{"formula": "C2MoTaW", "sg": "R3m", "xc": "DFT-r2SCAN", "frequency of the lowest Γ-point optical mode (negative values denote imaginary frequencies) [cm^-1]": 84.02}